r2SCAN+rVV10 gives LuYAg2Se4 [Imma] a mass per unit volume of 7.04 g/cm³, a formation energy with respect to competing phases of 37 meV/atom and an E_coh of 4.62 eV atom⁻¹.